DFT results

Mg2NaCsSb2 [P4mm]
functional: r2SCAN meta-GGA
heat of formation: -0.67 eV/atom

Hf2MgCaO6 [Imm2]
functional: DFT-LDA
remark: doubtful: it includes the strain energy of another functional's geometry
heat of formation: -3.63 eV/atom

NiZr3N [Cmcm]
functional: r2SCAN meta-GGA
theoretical density: 7.123 g/cc
average nearest-neighbor distance ⟨dNN⟩: 2.355 angstrom
unit-cell edge length a: 3.311 angstrom
unit-cell parameter b: 11.09 angstrom
lattice parameter c: 8.795 angstrom
mean interatomic distance between nitrogen and its 6 nearest neighbouring atoms: 2.286 angstrom

AlCuPtNi [Pmmm], lattice fixed to that of AgPtCuAl
functional: r2SCAN meta-GGA
density of states N(E) averaged over approximately EF ± 0.2 eV: 0.295 states/eV per atom
mean Fermi velocity ⟨vF⟩: 4.359 10⁵ m/s
largest local magnetic moment (spin contribution): 0.000 μ_B

GaZn2LiS4 [I-42m]
functional: GGA-PBEsol
remark: without LO-TO splitting
ω_max(Γ): 403 cm^-1

ZrTa2Si3C6 [P3m1]
functional: HSE06 hybrid DFT
volume: 12.5 Å3/atom

Pb4Se3S5 [Cm]
functional: rSCAN
remark: doubtful: it includes the strain energy of another functional's geometry
mixing energy relative to PbS2 and PbSe2 in the Fd-3m structure: 1.025 meV atom⁻¹

VTiGe [I4/mmm]
functional: r2SCAN meta-GGA
volume: 15.0 Å3/atom

Cd4ZnS4Te [I-4]
functional: r2SCAN meta-GGA
remark: without LO-TO splitting
ω_max(Γ): 293 cm^-1

hexabromodisilane [R-3], under an applied pressure of 2 GPa
functional: GW (G0W0 from HSE06)
calculated Eg^dir: 6.835 eV

1T-PtSe2 [P-3m1], +2.25% shear strain between [11-20] and [0001]
functional: HSE06+D3(BJ)
remark: doubtful: it relaxed to a cell whose proportions differ from the given one's by over 8%
calculated E_gap: 0.00 eV
lab value: PtSe2 (1T, P-3m1): band gap 0.62 eV (film, bilayer, scanning tunneling spectroscopy)

Zn4MgS3Te2 [Imm2], ε_[100] = -2%, uniaxial
functional: r2SCAN meta-GGA
volume: 23.5 Å3/atom

InRbO2 [R-3m], ε_[0001] = +3%, uniaxial
functional: PBEsol on HSE06 bands + SOC
300 K electron mobility averaged over x, y and z: 130.2 cm²/(V s)
electron mobility along the stress direction at room temperature: 99.70 cm²/(V s)
mean electron mobility transverse to the applied stress at room temperature: 145.4 cm²/(V s)

zinc fluoride [P4_2/mnm], lattice fixed to that of MgF2
functional: GLLB-SC
calculated Eg^dir: 6.689 eV
lab value: unstrained ZnF2 (P42/mnm): band gap 7.0 eV

SbSO [I4/mmm], ε_[110] = -1%, uniaxial
functional: HSE06 hybrid DFT
remark: doubtful
calculated E_gap: 0.40 eV

Zn2Cd4Se3STe2 [C2]
functional: Stillinger-Weber (force field)
Voigt–Reuss–Hill shear modulus: 25.33 GPa
E_Hill: 65.89 GPa
highest zone-center phonon frequency of the computed cell: 396.9 cm^-1
mixing energy relative to Cd2ZnS2Te and Cd2ZnSe2Te in the I-4m2 structure: 1.947 meV atom⁻¹
Hill-averaged Poisson ratio: 0.301
vL (polycrystal): 3.979 km s⁻¹

GaPd5 [P-62m]
functional: GGA-PBEsol
volume: 14.4 Å3/atom

HfBa2O4 [Pbam]
functional: r2SCAN meta-GGA
wavenumber of the lowest-lying optical phonon at the Brillouin zone centre (negative if imaginary): -31.12 cm^-1

MgTiZnGa [Pmmm]
functional: PET-OMat-S (machine-learned potential)
heat of formation: -0.27 eV/atom

RhNbTaTi [F-43m]
functional: GGA-PBEsol
isotropically averaged Drude plasma energy: 4.556 eV
directionally averaged resistivity–mean free path product: 10.88 10⁻¹⁶ Ω m²
Hill-averaged Poisson ratio: 0.327
vL (polycrystal): 5.280 km s⁻¹
vt (polycrystal): 2.679 km s⁻¹
ΘD (elastic): 356.4 K

GaInN2 [P-4m2], +2% (100) biaxial strain
functional: r2SCAN meta-GGA
E_strain: 10.47 meV atom⁻¹
average of the two in-plane principal stresses (tension taken as positive): 6.355 GPa

Ni2PtCoFe2 [P4mm], -0.8% (110) biaxial strain
functional: mTASK
net magnetization: 1.69 μ_B/atom

Ti3Ta2NbW3Al3 [Cmm2]
functional: GGA-PBEsol
incompressibility: 174 GPa

TaO2At [Cmcm]
functional: HSE06+D3(BJ)
calculated Eg^dir: 1.229 eV